DFT results

[DFT (r2SCAN)] PtCu₆ in Fmmm, cell parameters taken from CoCu₆: mean distance to the nearest neighbour = 2.416 Å, mean distance from the Pt site to its 14 nearest neighbours = 2.691 Å
[DFT-PBEsol] Al₄Fe₂IrRh in P4/mmm, cell parameters taken from Ti₄Fe₂IrRh: mean distance to the nearest neighbour = 2.604 Å, mean distance from the Al site to its 8 nearest neighbours = 2.605 Å
[DFT-PBEsol] Cr₂InC in P6₃/mmc, cell parameters taken from V₂InC: mean distance to the nearest neighbour = 2.221 Å, mean distance from the Cr site to its 3 nearest neighbours = 1.983 Å
[DFT (r2SCAN)] ordered SnS₀.₄Se₀.₂Te₀.₄ in R3̄m, cell parameters taken from Ge₅S₂SeTe₂: mean distance to the nearest neighbour = 2.803 Å, mean distance from the Sn site to its 6 nearest neighbours = 2.839 Å
[DFT-PBEsol] TaMnNi₂ in I4/mmm, cell parameters taken from TaMnPt₂: mean distance to the nearest neighbour = 2.730 Å, mean distance from the Ni site to its 12 nearest neighbours = 2.750 Å
[r2SCAN+rVV10] ordered ZrS₀.₅Te₁.₅ in Pm, cell parameters taken from Ti₂STe₃: mean distance to the nearest neighbour = 2.690 Å, mean distance from the Zr site to its first shell of neighbours = 2.525 Å
[DFT (r2SCAN)] Ru₅Al₃ in Cmmm, cell parameters taken from Ni₅Al₃: mean distance to the nearest neighbour = 2.445 Å, mean distance from the Ru site to its first shell of neighbours = 2.549 Å
[DFT (r2SCAN)] TiCuB in P3̄m1, under biaxial strain of +3% in the (0001) plane, other dimensions fixed: mean distance to the nearest neighbour = 2.212 Å, shortest distance from B to its first shell of neighbours = 1.776 Å, longest distance from B to its first shell of neighbours = 1.776 Å
[DFT (r2SCAN)] Mg₂IrZnO₆ in R3, +4.5% shear deformation between [112̄0] and [0001]: mean distance to the nearest neighbour = 1.958 Å, shortest distance from Ir to its first shell of neighbours = 1.924 Å, longest distance from Ir to its first shell of neighbours = 1.974 Å
[DFT (r2SCAN)] LuCu5 in P6/mmm, on the lattice of LuNi5: mean distance to the nearest neighbour = 2.457 Å, mean distance from the Cu site to its first shell of neighbours = 2.395 Å
[DFT-PBEsol] Y2Se3 in P-3m1, +1.5% shear strain between [1-100] and [0001]: mean distance to the nearest neighbour = 2.818 Å, shortest distance from Y to its first shell of neighbours = 2.748 Å, longest distance from Y to its first shell of neighbours = 3.146 Å
[DFT (r2SCAN)] Fe10SnGe in C2/m, on the lattice of Fe10SnPb: mean distance to the nearest neighbour = 2.529 Å, mean distance from the Ge site to its 14 nearest neighbours = 2.761 Å